Relaxed structures from a DFT study of an adlayer of CH3CH(CH2)CH3 on Al-terminated Ni2Al3(10-11)

They can include metastable forms and reference structures, such as a clean host or a free molecule. Learned potentials proposed many of the starting structures, and made any amorphous part.

A slab (Al60C28H63Ni30), relaxed in rev-vdW-DF2 with the first 50 atoms held:
181
Lattice="11.7163 0 0 -5.5533 10.3166 0 0 0 27.5" pbc="T T F"
Al 5.361 1.13 6
Al 1.908 3.193 6
Al -1.546 5.256 6
Al 6.716 7.32 6
Al 3.262 9.383 6
Al 2.685 0.572 6.107
Al 8.154 1.882 6.054
Al -0.769 2.635 6.107
Al 4.7 3.946 6.054
Al 7.493 4.698 6.107
Al 1.246 6.009 6.054
Al 4.039 6.762 6.107
Al -2.208 8.072 6.054
Al 0.585 8.825 6.107
Al 6.055 10.136 6.054
Ni 9.837 0.777 7.418
Ni 6.383 2.841 7.418
Ni 2.929 4.904 7.418
Ni -0.524 6.967 7.418
Ni -3.978 9.031 7.418
Ni 7.162 0.221 7.528
Ni 3.708 2.284 7.528
Ni 0.254 4.348 7.528
Ni -3.2 6.411 7.528
Ni 5.063 8.474 7.528
Al 2.598 0.427 8.839
Al -0.856 2.49 8.839
Al 7.407 4.553 8.839
Al 3.953 6.617 8.839
Al 0.499 8.68 8.839
Al 5.391 1.179 8.892
Al 8.184 1.932 8.946
Al 1.937 3.243 8.892
Al 4.73 3.995 8.946
Al -1.517 5.306 8.892
Al 1.276 6.059 8.946
Al 6.746 7.369 8.892
Al -2.178 8.122 8.946
Al 3.292 9.433 8.892
Al 6.085 10.185 8.946
Ni 7.074 0.074 10.257
Ni 3.62 2.138 10.257
Ni 0.166 4.201 10.257
Ni -3.287 6.264 10.257
Ni 4.975 8.328 10.257
Ni 0.945 1.582 10.366
Ni 9.207 3.645 10.366
Ni 5.753 5.708 10.366
Ni 2.299 7.771 10.366
Ni -1.155 9.835 10.366
Al 2.597 0.423 11.647
Al 8.088 1.844 11.607
Al 6.01 10.075 11.601
Al 5.433 1.229 11.734
Al -0.828 2.59 11.743
Al 2.016 3.317 11.684
Al 4.647 3.874 11.749
Al -1.441 5.389 11.665
Al 6.769 7.471 11.674
Al -2.237 7.949 11.719
Al 3.322 9.516 11.678
Al 7.432 4.658 11.826
Al 1.22 5.924 11.784
Al 0.555 8.702 11.75
Al 4.007 6.695 11.867
Ni 9.937 0.877 13.134
Ni 0.809 1.435 13.117
Ni -1.23 9.671 13.101
Ni 9.061 3.485 13.158
Ni -3.848 9.103 13.223
Ni 6.396 2.933 13.299
Ni 5.647 5.471 13.326
Ni -0.441 7.115 13.316
Ni 2.97 5.049 13.387
Ni 2.205 7.557 13.376
Al -1.693 5.365 14.234
Al 7.052 7.113 14.231
Al 2.736 0.733 14.294
Al 8.017 1.57 14.296
Al 1.708 3.326 14.262
Al 3.383 9.359 14.293
Al 5.959 9.8 14.314
Al 5.299 1.14 14.38
Al 0.648 8.985 14.545
Al -0.882 2.635 14.59
Al 4.495 3.711 14.76
Al -2.197 8.109 14.788
Al 7.426 4.443 14.941
Al 4.136 6.684 14.863
Al 1.004 5.894 14.962
H 0.528 0.684 16.015
H 2.066 2.411 16.203
H 5.151 0.621 16.328
C 0.351 10.101 16.328
H 5.907 7.482 16.397
C -1.137 2.58 16.569
H 2.718 8.873 16.64
H 9.621 3.097 16.718
C 4.848 7.337 16.724
H 4.468 8.367 16.728
H 9.66 0.692 16.831
H 7.609 1.024 16.763
C 4.659 3.593 16.784
H 8.916 5.059 16.785
H -2.391 6.741 16.811
H 0.806 7.449 16.756
C -2.179 7.817 16.783
H -0.27 9.341 16.827
C 0.04 0.382 16.966
H -0.37 3.229 17.018
H 5.694 3.253 16.954
C 7.857 4.785 16.954
C 1.042 6.387 16.962
H 5.981 9.624 16.958
H 2.935 0.179 17.136
H 1.993 3.986 17.064
H 4.634 4.637 17.125
H 7.368 5.76 17.131
H -1.141 7.88 17.134
C 2.25 2.923 17.17
H 2.117 6.424 17.186
C 7.03 0.215 17.27
C 10.526 1.221 17.259
H 3.951 1.678 17.332
H -4.104 8.54 17.377
C 3.691 2.713 17.593
C 2.408 9.382 17.565
H 0.815 0.539 17.72
C -3.089 8.501 17.805
H 1.547 2.464 17.874
H 7.841 2.882 18.021
H -0.815 5.913 17.965
H 3.298 9.709 18.109
C -2.619 9.913 18.07
H 5.778 6.115 18.191
C 4.972 6.856 18.193
H 1.903 8.629 18.172
C 7.863 3.953 18.282
H 3.341 5.394 18.272
C 0.235 6.057 18.262
H 5.912 1.675 18.431
H -1.674 3.971 18.538
H -1.596 9.913 18.471
C 6.512 0.778 18.592
H 0.454 3.887 18.586
H 2.305 0.113 18.81
C 10.355 1.293 18.785
H 5.732 4.182 18.834
H -0.077 8.18 18.831
H 6.174 8.627 18.767
C 3.767 6.213 18.853
H 7.989 6.821 19.047
H 2.983 6.958 19.022
H 5.894 0.034 19.119
H 9.38 1.697 19.074
C 3.728 2.772 19.14
C 9.139 4.22 19.092
C 0.63 4.833 19.095
C -3.171 7.759 19.143
H 10.464 0.302 19.247
H -0.586 1.941 19.225
C 5.38 7.984 19.153
H 7.346 1.04 19.262
C 6.725 4.22 19.274
C 0.26 7.23 19.265
H 1.679 4.866 19.408
H -2.524 5.277 19.377
H 4.507 8.612 19.379
H 2.976 2.074 19.541
H 3.479 3.765 19.525
H -2.17 7.529 19.521
H 4.692 2.486 19.57
H 1.268 7.382 19.679
H 6.854 5.204 19.752
H 4.057 5.818 19.842
H -3.676 8.372 19.905
H 9.138 3.631 20.024
H 0.021 4.818 20.013
H 6.768 3.472 20.083
H -0.389 7.004 20.124
H 5.725 7.56 20.11

A slab (Al60C28H63Ni30), relaxed in rev-vdW-DF2 with the first 50 atoms held:
181
Lattice="11.7163 0 0 -5.5533 10.3166 0 0 0 27.5" pbc="T T F"
Al 5.361 1.13 6
Al 1.908 3.193 6
Al -1.546 5.256 6
Al 6.716 7.32 6
Al 3.262 9.383 6
Al 2.685 0.572 6.107
Al 8.154 1.882 6.054
Al -0.769 2.635 6.107
Al 4.7 3.946 6.054
Al 7.493 4.698 6.107
Al 1.246 6.009 6.054
Al 4.039 6.762 6.107
Al -2.208 8.072 6.054
Al 0.585 8.825 6.107
Al 6.055 10.136 6.054
Ni 9.837 0.777 7.418
Ni 6.383 2.841 7.418
Ni 2.929 4.904 7.418
Ni -0.524 6.967 7.418
Ni -3.978 9.031 7.418
Ni 7.162 0.221 7.528
Ni 3.708 2.284 7.528
Ni 0.254 4.348 7.528
Ni -3.2 6.411 7.528
Ni 5.063 8.474 7.528
Al 2.598 0.427 8.839
Al -0.856 2.49 8.839
Al 7.407 4.553 8.839
Al 3.953 6.617 8.839
Al 0.499 8.68 8.839
Al 5.391 1.179 8.892
Al 8.184 1.932 8.946
Al 1.937 3.243 8.892
Al 4.73 3.995 8.946
Al -1.517 5.306 8.892
Al 1.276 6.059 8.946
Al 6.746 7.369 8.892
Al -2.178 8.122 8.946
Al 3.292 9.433 8.892
Al 6.085 10.185 8.946
Ni 7.074 0.074 10.257
Ni 3.62 2.138 10.257
Ni 0.166 4.201 10.257
Ni -3.287 6.264 10.257
Ni 4.975 8.328 10.257
Ni 0.945 1.582 10.366
Ni 9.207 3.645 10.366
Ni 5.753 5.708 10.366
Ni 2.299 7.771 10.366
Ni -1.155 9.835 10.366
Al 2.597 0.423 11.646
Al 8.088 1.844 11.607
Al 6.011 10.075 11.601
Al 5.434 1.229 11.735
Al -0.827 2.591 11.743
Al 2.016 3.317 11.684
Al 4.647 3.875 11.749
Al -1.44 5.39 11.665
Al 6.769 7.471 11.674
Al -2.237 7.949 11.719
Al 3.323 9.516 11.679
Al 7.432 4.659 11.826
Al 1.221 5.925 11.785
Al 0.556 8.703 11.75
Al 4.007 6.695 11.866
Ni 9.938 0.878 13.134
Ni 0.81 1.437 13.117
Ni -1.229 9.673 13.101
Ni 9.061 3.487 13.157
Ni -3.846 9.104 13.223
Ni 6.397 2.934 13.299
Ni 5.649 5.472 13.326
Ni -0.44 7.116 13.316
Ni 2.972 5.05 13.387
Ni 2.206 7.559 13.375
Al -1.694 5.367 14.234
Al 7.055 7.114 14.231
Al 2.738 0.737 14.293
Al 8.018 1.572 14.296
Al 1.708 3.329 14.262
Al 3.384 9.361 14.293
Al 5.961 9.803 14.314
Al 5.301 1.141 14.382
Al 0.65 8.987 14.544
Al -0.881 2.638 14.589
Al 4.497 3.712 14.76
Al -2.195 8.111 14.789
Al 7.427 4.446 14.939
Al 4.139 6.687 14.862
Al 1.006 5.897 14.962
H 0.534 0.693 16.018
H 2.069 2.418 16.203
H 5.152 0.625 16.33
C 0.354 10.107 16.326
H 5.91 7.488 16.394
C -1.135 2.587 16.568
H 2.72 8.877 16.639
H 9.622 3.103 16.715
C 4.852 7.344 16.722
H 4.471 8.373 16.725
H 9.663 0.698 16.831
H 7.613 1.03 16.76
C 4.662 3.6 16.784
H 8.917 5.065 16.783
H -2.391 6.747 16.814
H 0.812 7.454 16.756
C -2.175 7.823 16.784
H -0.264 9.345 16.825
C 0.043 0.389 16.967
H -0.37 3.237 17.016
H 5.697 3.261 16.953
C 7.859 4.791 16.952
C 1.046 6.392 16.962
H 5.983 9.632 16.954
H 2.941 0.187 17.126
H 1.996 3.993 17.066
H 4.636 4.644 17.122
H 7.37 5.767 17.128
H -1.138 7.884 17.134
C 2.253 2.93 17.171
H 2.121 6.426 17.186
C 7.033 0.221 17.268
C 10.529 1.228 17.259
H 3.955 1.686 17.334
H -4.099 8.551 17.376
C 3.695 2.721 17.594
C 2.412 9.389 17.564
H 0.816 0.544 17.724
C -3.083 8.511 17.804
H 1.552 2.47 17.875
H 7.844 2.89 18.022
H -0.81 5.919 17.965
H 3.302 9.716 18.107
C -2.612 9.924 18.063
H 5.784 6.125 18.191
C 4.977 6.866 18.193
H 1.906 8.636 18.173
C 7.865 3.962 18.281
H 3.347 5.403 18.275
C 0.24 6.062 18.261
H 5.916 1.682 18.429
H -1.672 3.981 18.535
H -1.588 9.924 18.462
C 6.516 0.785 18.59
H 0.456 3.892 18.585
H 2.314 0.127 18.802
C 10.357 1.302 18.785
H 5.734 4.192 18.834
H -0.071 8.185 18.831
H 6.179 8.638 18.763
C 3.772 6.223 18.854
H 2.988 6.968 19.021
H 5.898 0.042 19.117
H 9.381 1.708 19.072
C 3.733 2.781 19.141
C 9.141 4.231 19.09
C 0.634 4.838 19.095
H 7.994 6.836 19.052
C -3.166 7.774 19.144
H 10.464 0.312 19.248
H -0.585 1.951 19.225
C 5.386 7.995 19.151
H 7.35 1.048 19.259
C 6.728 4.229 19.273
C 0.265 7.234 19.264
H 1.684 4.87 19.406
H -2.522 5.288 19.373
H 4.512 8.623 19.377
H 2.978 2.087 19.544
H 3.49 3.776 19.526
H -2.165 7.546 19.523
H 4.696 2.49 19.57
H 1.272 7.386 19.679
H 6.857 5.214 19.751
H 4.062 5.831 19.844
H -3.671 8.39 19.904
H 9.141 3.644 20.023
H 0.025 4.823 20.013
H 6.771 3.482 20.083
H -0.385 7.009 20.124
H 5.731 7.573 20.108

A slab (Al60C28H63Ni30), relaxed in rev-vdW-DF2 with the first 50 atoms held:
181
Lattice="11.7163 0 0 -5.5533 10.3166 0 0 0 27.5" pbc="T T F"
Al 5.361 1.13 6
Al 1.908 3.193 6
Al -1.546 5.256 6
Al 6.716 7.32 6
Al 3.262 9.383 6
Al 2.685 0.572 6.107
Al 8.154 1.882 6.054
Al -0.769 2.635 6.107
Al 4.7 3.946 6.054
Al 7.493 4.698 6.107
Al 1.246 6.009 6.054
Al 4.039 6.762 6.107
Al -2.208 8.072 6.054
Al 0.585 8.825 6.107
Al 6.055 10.136 6.054
Ni 9.837 0.777 7.418
Ni 6.383 2.841 7.418
Ni 2.929 4.904 7.418
Ni -0.524 6.967 7.418
Ni -3.978 9.031 7.418
Ni 7.162 0.221 7.528
Ni 3.708 2.284 7.528
Ni 0.254 4.348 7.528
Ni -3.2 6.411 7.528
Ni 5.063 8.474 7.528
Al 2.598 0.427 8.839
Al -0.856 2.49 8.839
Al 7.407 4.553 8.839
Al 3.953 6.617 8.839
Al 0.499 8.68 8.839
Al 5.391 1.179 8.892
Al 8.184 1.932 8.946
Al 1.937 3.243 8.892
Al 4.73 3.995 8.946
Al -1.517 5.306 8.892
Al 1.276 6.059 8.946
Al 6.746 7.369 8.892
Al -2.178 8.122 8.946
Al 3.292 9.433 8.892
Al 6.085 10.185 8.946
Ni 7.074 0.074 10.257
Ni 3.62 2.138 10.257
Ni 0.166 4.201 10.257
Ni -3.287 6.264 10.257
Ni 4.975 8.328 10.257
Ni 0.945 1.582 10.366
Ni 9.207 3.645 10.366
Ni 5.753 5.708 10.366
Ni 2.299 7.771 10.366
Ni -1.155 9.835 10.366
Al 2.598 0.421 11.643
Al 8.087 1.842 11.605
Al 6.007 10.071 11.604
Al 5.432 1.229 11.738
Al -0.824 2.587 11.739
Al 2.016 3.314 11.686
Al -1.447 5.392 11.667
Al 6.782 7.473 11.659
Al -2.233 7.95 11.716
Al 0.553 8.701 11.748
Al 3.319 9.511 11.68
Al 4.645 3.876 11.754
Al 7.426 4.657 11.827
Al 1.223 5.919 11.786
Al 4.013 6.701 11.878
Ni 9.926 0.867 13.124
Ni 0.811 1.43 13.119
Ni 9.072 3.481 13.145
Ni -1.236 9.665 13.105
Ni -3.849 9.111 13.218
Ni 6.393 2.942 13.313
Ni 5.637 5.47 13.338
Ni -0.433 7.104 13.31
Ni 2.975 5.046 13.395
Ni 2.205 7.557 13.379
Al -1.547 5.278 14.25
Al 6.919 7.205 14.238
Al 2.742 0.747 14.29
Al 8.016 1.576 14.295
Al 1.678 3.343 14.26
Al 3.392 9.348 14.295
Al 5.962 9.83 14.329
Al 5.307 1.133 14.386
Al 0.641 8.98 14.535
Al -0.881 2.58 14.579
Al -2.221 8.033 14.746
Al 4.471 3.684 14.788
Al 7.509 4.526 14.856
Al 4.114 6.662 14.908
Al 1.051 5.922 14.986
H 0.501 0.641 16.115
H 1.912 2.369 16.221
H 5.1 0.599 16.325
C 0.331 10.109 16.312
C -1.197 2.546 16.54
H 5.847 7.446 16.486
H 9.548 3.058 16.63
C -2.202 7.73 16.746
H 2.723 8.936 16.655
H 9.58 0.682 16.84
H 7.566 1.054 16.76
C 4.524 3.532 16.824
H -2.358 6.641 16.795
C 4.788 7.295 16.801
H 0.877 7.491 16.762
H 4.394 8.319 16.783
H -0.264 9.315 16.793
H 2.876 0.079 16.898
C 7.381 4.91 16.876
H 6.295 5.061 16.857
C -0.051 0.343 17.033
H -0.459 3.214 17.006
H 5.551 3.193 17.03
H 7.779 5.928 16.995
C 1.093 6.429 16.984
H 5.864 9.593 16.995
H 1.881 3.945 17.081
H -1.167 7.855 17.09
C 2.114 2.876 17.187
H 4.465 4.567 17.19
H 2.166 6.449 17.221
C 6.99 0.242 17.267
C 10.443 1.212 17.27
H 3.809 1.613 17.337
H -4.149 8.462 17.297
C 3.551 2.644 17.605
C 2.378 9.424 17.58
C -3.131 8.455 17.727
H 0.682 0.468 17.834
H 7.783 3.005 17.844
H 1.404 2.437 17.896
H -0.787 6.029 17.934
C -2.656 9.881 17.875
H -1.802 4.398 17.961
C 7.757 4.072 18.131
H 1.874 8.651 18.162
H 3.245 9.758 18.153
H -1.624 9.903 18.249
C 0.251 6.128 18.266
H 5.735 6.133 18.311
C 4.909 6.851 18.289
H 5.852 1.711 18.396
H 3.295 5.371 18.392
H 2.295 0.14 18.589
C 6.45 0.815 18.576
H 0.339 3.95 18.567
C 9.117 4.455 18.7
C 10.236 1.357 18.786
H -0.076 8.246 18.827
H 6.097 8.644 18.813
H 9.263 1.802 19.025
H 5.732 4.069 19.023
C 3.723 6.191 18.969
H 5.823 0.078 19.101
C 3.606 2.706 19.15
C 0.555 4.878 19.097
H -2.626 5.477 19.086
H 7.885 6.939 19.149
C -3.219 7.846 19.133
H -0.7 2.008 19.212
H 2.931 6.923 19.159
C 5.3 8.014 19.215
H 10.306 0.388 19.301
H 7.272 1.086 19.254
C 6.776 4.201 19.311
C 0.258 7.298 19.271
H 1.593 4.844 19.447
H 4.424 8.648 19.412
H 3.345 3.697 19.533
H 9.389 3.803 19.542
H -2.224 7.606 19.521
H 2.875 1.996 19.57
H 4.584 2.442 19.565
H 1.25 7.462 19.717
H 6.873 5.186 19.795
H -3.679 8.56 19.833
H 4.038 5.793 19.949
H -0.087 4.885 19.992
H 7.019 3.447 20.079
H -0.417 7.071 20.11
H 5.639 7.623 20.188

A slab (Al60C32H72Ni30), relaxed in rev-vdW-DF2 with the first 50 atoms held:
194
Lattice="11.7163 0 0 -5.5533 10.3166 0 0 0 27.5" pbc="T T F"
Al 5.361 1.13 6
Al 1.908 3.193 6
Al -1.546 5.256 6
Al 6.716 7.32 6
Al 3.262 9.383 6
Al 2.685 0.572 6.107
Al 8.154 1.882 6.054
Al -0.769 2.635 6.107
Al 4.7 3.946 6.054
Al 7.493 4.698 6.107
Al 1.246 6.009 6.054
Al 4.039 6.762 6.107
Al -2.208 8.072 6.054
Al 0.585 8.825 6.107
Al 6.055 10.136 6.054
Ni 9.837 0.777 7.418
Ni 6.383 2.841 7.418
Ni 2.929 4.904 7.418
Ni -0.524 6.967 7.418
Ni -3.978 9.031 7.418
Ni 7.162 0.221 7.528
Ni 3.708 2.284 7.528
Ni 0.254 4.348 7.528
Ni -3.2 6.411 7.528
Ni 5.063 8.474 7.528
Al 2.598 0.427 8.839
Al -0.856 2.49 8.839
Al 7.407 4.553 8.839
Al 3.953 6.617 8.839
Al 0.499 8.68 8.839
Al 5.391 1.179 8.892
Al 8.184 1.932 8.946
Al 1.937 3.243 8.892
Al 4.73 3.995 8.946
Al -1.517 5.306 8.892
Al 1.276 6.059 8.946
Al 6.746 7.369 8.892
Al -2.178 8.122 8.946
Al 3.292 9.433 8.892
Al 6.085 10.185 8.946
Ni 7.074 0.074 10.257
Ni 3.62 2.138 10.257
Ni 0.166 4.201 10.257
Ni -3.287 6.264 10.257
Ni 4.975 8.328 10.257
Ni 0.945 1.582 10.366
Ni 9.207 3.645 10.366
Ni 5.753 5.708 10.366
Ni 2.299 7.771 10.366
Ni -1.155 9.835 10.366
Al 8.12 1.839 11.584
Al -1.47 5.44 11.615
Al -2.274 8.039 11.589
Al 3.347 9.516 11.648
Al 6.054 10.058 11.601
Al 5.457 1.252 11.665
Al 2.015 3.323 11.669
Al 4.638 3.899 11.717
Al 1.217 5.921 11.684
Al 2.643 0.522 11.822
Al -0.793 2.581 11.815
Al 7.465 4.639 11.829
Al 3.998 6.686 11.817
Al 6.759 7.393 11.821
Al 0.539 8.748 11.765
Ni 9.89 0.851 13.169
Ni 6.36 2.948 13.193
Ni 9.065 3.371 13.245
Ni -0.432 7.047 13.167
Ni 2.178 7.594 13.196
Ni -3.911 9.065 13.208
Ni -1.267 9.656 13.177
Ni 0.806 1.353 13.265
Ni 2.944 5.036 13.276
Ni 5.667 5.526 13.307
Al 5.069 1.262 14.24
Al 7.826 1.439 14.211
Al 1.621 3.333 14.235
Al -1.376 5.071 14.182
Al 3.289 9.326 14.234
Al -2.282 7.768 14.276
Al 5.862 9.737 14.278
Al 6.822 7.201 14.626
Al 4.51 3.832 14.666
Al 1.122 5.982 14.668
Al 0.621 8.972 14.678
Al 2.482 0.323 14.848
Al 7.418 4.389 14.819
Al 4.011 6.691 14.848
Al -0.911 2.39 14.862
H -2.352 5.464 15.937
H 2.543 2.468 16.073
H -0.986 4.379 16.444
H 5.442 9.115 16.398
H 3.297 10.022 16.376
H 6.808 2.846 16.522
H -1.23 7.317 16.498
H -1.98 9.373 16.517
H 5.719 0.219 16.623
C 4.414 4.234 16.629
C 0.636 6.291 16.588
C 7.506 7.1 16.585
H 2.586 7.458 16.569
H 8.52 3.14 16.689
H 3.656 5.025 16.672
C -1.606 5.24 16.731
H -3.228 7.607 16.664
C 0.555 9.499 16.697
H 3.878 0.715 16.847
H 10.514 0.914 16.765
H 0.385 1.615 16.832
C 7.54 3.647 16.761
H 7.676 6.05 16.847
C 3.617 7.253 16.845
H 4.068 8.247 16.837
H -4.664 9.698 16.845
C -2.499 10.307 16.813
H 7.943 1.117 16.937
C -0.682 1.874 16.875
H 5.351 4.717 16.92
H 1.18 7.137 16.996
C 2.521 2.852 17.112
H 1.932 3.776 17.107
H 1.063 5.41 17.079
C -0.787 6.46 17.063
H -0.282 8.912 17.082
C 8.329 0.137 17.25
C 6.192 9.129 17.21
H 4.552 2.228 17.366
H -2.235 4.897 17.543
H 5.637 7.115 17.48
C 3.94 3.127 17.56
C 6.543 7.704 17.598
H 2.001 2.108 17.701
C 1.685 9.536 17.732
H 2.127 8.541 17.797
H 9.084 0.298 18.016
H 5.74 9.698 18.023
H 9.677 2.939 18.115
H 0.144 4.293 18.135
H -3.346 9.002 18.236
C -1.069 2.457 18.273
C 7.224 3.974 18.269
H 6.317 4.594 18.288
C 3.704 6.743 18.343
C -2.922 10.002 18.291
H 6.167 2.077 18.418
H 4.542 6.032 18.404
H 0.784 0.868 18.53
H 2.205 5.115 18.452
C -0.872 6.816 18.551
C -0.115 3.507 18.841
H -1.864 7.201 18.816
H -0.14 7.588 18.803
H -0.923 9.298 18.778
H 8.537 5.659 18.888
H 7.829 2.045 19.006
C 6.92 2.652 18.963
C 2.502 6.028 18.964
H 1.636 6.692 19.024
H 4.589 8.679 19.001
C 1.649 0.536 19.093
C 3.973 3.366 19.094
C 6.948 7.548 19.087
H 10.298 0.43 19.243
H 0.816 3.042 19.185
C 8.201 4.681 19.221
H -0.663 5.951 19.189
H -3.685 7.502 19.246
C -1.714 9.897 19.207
C 1.33 9.867 19.201
H 6.198 0.386 19.312
H 4.242 0.579 19.42
H 4.631 4.197 19.381
C 3.978 7.859 19.377
H 2.145 1.411 19.536
C 10.421 1.489 19.486
H 2.978 3.586 19.494
H 9.077 4.069 19.463
H 6.523 6.626 19.502
H 4.33 2.475 19.623
H -0.569 3.978 19.728
H 3.038 8.284 19.737
H 6.572 8.377 19.697
H 0.889 9.005 19.722
H 2.249 10.129 19.745
H -4.271 10.252 19.94
H 9.523 1.797 20.044
H 6.574 2.799 19.999
H 2.766 5.752 19.998
H -0.459 1.544 20.195
H 7.67 4.843 20.174
H -1.999 9.447 20.175
H 4.482 7.433 20.257

A slab (Al60C32H72Ni30), relaxed in rev-vdW-DF2 with the first 50 atoms held:
194
Lattice="11.7163 0 0 -5.5533 10.3166 0 0 0 27.5" pbc="T T F"
Al 5.361 1.13 6
Al 1.908 3.193 6
Al -1.546 5.256 6
Al 6.716 7.32 6
Al 3.262 9.383 6
Al 2.685 0.572 6.107
Al 8.154 1.882 6.054
Al -0.769 2.635 6.107
Al 4.7 3.946 6.054
Al 7.493 4.698 6.107
Al 1.246 6.009 6.054
Al 4.039 6.762 6.107
Al -2.208 8.072 6.054
Al 0.585 8.825 6.107
Al 6.055 10.136 6.054
Ni 9.837 0.777 7.418
Ni 6.383 2.841 7.418
Ni 2.929 4.904 7.418
Ni -0.524 6.967 7.418
Ni -3.978 9.031 7.418
Ni 7.162 0.221 7.528
Ni 3.708 2.284 7.528
Ni 0.254 4.348 7.528
Ni -3.2 6.411 7.528
Ni 5.063 8.474 7.528
Al 2.598 0.427 8.839
Al -0.856 2.49 8.839
Al 7.407 4.553 8.839
Al 3.953 6.617 8.839
Al 0.499 8.68 8.839
Al 5.391 1.179 8.892
Al 8.184 1.932 8.946
Al 1.937 3.243 8.892
Al 4.73 3.995 8.946
Al -1.517 5.306 8.892
Al 1.276 6.059 8.946
Al 6.746 7.369 8.892
Al -2.178 8.122 8.946
Al 3.292 9.433 8.892
Al 6.085 10.185 8.946
Ni 7.074 0.074 10.257
Ni 3.62 2.138 10.257
Ni 0.166 4.201 10.257
Ni -3.287 6.264 10.257
Ni 4.975 8.328 10.257
Ni 0.945 1.582 10.366
Ni 9.207 3.645 10.366
Ni 5.753 5.708 10.366
Ni 2.299 7.771 10.366
Ni -1.155 9.835 10.366
Al 8.12 1.839 11.584
Al -1.47 5.44 11.614
Al -2.274 8.039 11.589
Al 3.347 9.516 11.648
Al 6.054 10.058 11.601
Al 5.457 1.252 11.665
Al 2.015 3.323 11.669
Al 4.638 3.899 11.717
Al 1.217 5.921 11.684
Al 2.643 0.522 11.822
Al -0.793 2.581 11.815
Al 7.465 4.639 11.829
Al 3.998 6.686 11.817
Al 6.759 7.393 11.821
Al 0.539 8.749 11.765
Ni 9.89 0.851 13.169
Ni 6.36 2.947 13.193
Ni 9.065 3.37 13.245
Ni -0.431 7.047 13.167
Ni 2.178 7.594 13.196
Ni -3.911 9.065 13.208
Ni -1.267 9.656 13.177
Ni 0.806 1.353 13.264
Ni 2.944 5.036 13.276
Ni 5.667 5.526 13.307
Al 5.069 1.262 14.24
Al 7.826 1.439 14.211
Al 1.62 3.334 14.234
Al -1.374 5.069 14.181
Al 3.29 9.325 14.234
Al -2.282 7.768 14.276
Al 5.863 9.737 14.278
Al 6.822 7.201 14.625
Al 4.509 3.831 14.667
Al 1.122 5.982 14.668
Al 0.622 8.972 14.679
Al 2.482 0.325 14.847
Al 7.417 4.388 14.819
Al 4.011 6.69 14.849
Al -0.912 2.39 14.862
H -2.351 5.464 15.936
H 2.54 2.471 16.073
H -0.985 4.379 16.445
H 5.445 9.114 16.397
H 3.293 10.02 16.376
H 6.809 2.845 16.523
H -1.229 7.317 16.496
H -1.981 9.374 16.517
H 5.723 0.222 16.623
C 4.413 4.234 16.629
C 0.637 6.292 16.587
C 7.508 7.099 16.583
H 2.587 7.463 16.569
H 8.521 3.141 16.691
H 3.657 5.027 16.672
C -1.606 5.241 16.731
H -3.226 7.606 16.663
C 0.555 9.501 16.698
H 3.878 0.717 16.847
H 10.511 0.915 16.765
H 0.383 1.614 16.832
C 7.54 3.646 16.762
H 7.677 6.048 16.846
C 3.617 7.255 16.845
H 4.071 8.248 16.837
H -4.661 9.697 16.842
C -2.5 10.309 16.813
H 7.95 1.117 16.949
C -0.684 1.874 16.875
H 5.351 4.716 16.92
H 1.182 7.137 16.995
C 2.518 2.855 17.113
H 1.93 3.78 17.108
H 1.063 5.41 17.078
C -0.787 6.461 17.062
H -0.285 8.916 17.081
C 6.195 9.128 17.209
C 8.331 0.132 17.254
H 4.548 2.229 17.367
H -2.235 4.899 17.544
H 5.639 7.115 17.48
C 3.937 3.129 17.561
C 6.546 7.703 17.596
H 1.997 2.112 17.701
C 1.684 9.534 17.735
H 2.122 8.538 17.801
H 9.09 0.283 18.019
H 5.744 9.698 18.021
H 9.676 2.939 18.115
H 0.143 4.294 18.135
H -3.346 9.005 18.237
C -1.071 2.457 18.274
C 7.223 3.973 18.27
H 6.317 4.595 18.289
C 3.704 6.745 18.343
C -2.922 10.005 18.292
H 6.162 2.077 18.418
H 4.54 6.032 18.403
H 0.782 0.871 18.53
H 2.201 5.121 18.454
C -0.871 6.819 18.549
C -0.117 3.508 18.842
H -1.864 7.202 18.814
H -0.14 7.592 18.8
H -0.924 9.302 18.779
H 8.54 5.656 18.891
H 7.824 2.043 19.007
C 6.916 2.652 18.964
C 2.501 6.033 18.965
H 1.636 6.7 19.025
H 4.597 8.678 19.001
C 1.648 0.539 19.093
C 3.97 3.37 19.095
C 6.952 7.548 19.085
H 10.306 0.429 19.243
H 0.813 3.045 19.187
C 8.201 4.678 19.224
H -0.661 5.955 19.188
H -3.681 7.5 19.242
C -1.714 9.902 19.208
C 1.328 9.866 19.204
H 6.197 0.386 19.315
H 4.242 0.583 19.418
H 4.629 4.199 19.381
C 3.982 7.86 19.377
H 2.143 1.414 19.536
C 10.42 1.489 19.486
H 2.975 3.592 19.494
H 9.075 4.063 19.466
H 6.526 6.626 19.501
H 4.325 2.479 19.625
H -0.572 3.98 19.728
H 3.043 8.29 19.735
H 6.578 8.377 19.696
H 0.887 9.005 19.726
H 2.247 10.128 19.748
H -4.273 10.255 19.94
H 9.516 1.79 20.039
H 6.569 2.799 19.999
H 2.765 5.758 19.999
H -0.464 1.55 20.199
H 7.669 4.84 20.176
H -2 9.454 20.176
H 4.484 7.433 20.258
